| Compound | Space group | Method | States at the Fermi level [per eV per atom] |
|---|---|---|---|
| WTi3B4 | Pm | DFT (r2SCAN) | 0.38 |
| Ir5Ce | P6/mmm | DFT (r2SCAN) | 1.10 |
| In2Te3 | C2/m | r2SCAN+rVV10 | 0.14 |
| NiAuSe2 | P63/mmc | DFT (r2SCAN) | 0.30 |
| CuSrBaSi3 | Fmmm | DFT (r2SCAN) | 0.15 |
| Ac2Sc2Ge2C | I4/mmm | DFT (r2SCAN) | 0.072 |
| Pt4Ni3Fe | I4/mmm | DFT (r2SCAN) | 0.87 |
| GaMn5V6 | Immm | DFT (r2SCAN) | 0.73 |
| In3Ni2Ba2 | C2/m | DFT (r2SCAN) | 0.60 |
| Ru3Mn | Pmmn | DFT (r2SCAN) | 0.78 |
| MgZn2-type Re2Ho | - | DFT (r2SCAN) | 0.71 |
| YbPt(CO3)2 | P-1 | DFT (r2SCAN) | 0.48 |